First-principles data

At the a fit to the RPA's screening (on r2SCAN's bands) level, magnesium carbodiimide (C2/m, #12) shows a screening parameter of 1.35 Å⁻¹.

At the diffusion Monte Carlo on cohesion (with LDA's fixed nodes, against r2SCAN+rVV10) level, MgZrN2 (R-3m) shows a ΔE$_{coh}$ (DMC − DFT) of -0.07 eV per atom.

At the DFT-r2SCAN level, Y$_2$RuO$_6$ (P2$_1$2$_1$2$_1$, #19) shows a largest local moment of 0.95 Bohr magnetons, a J$_s$ of 0.00 T and an energy by which FM order is favored over the best competing order of -12 meV per magnetic atom.

At the DFT-r2SCAN level, BaSnGe (0001) (P$\bar{3}$m1, #164) shows a work function φ of 1.66 eV.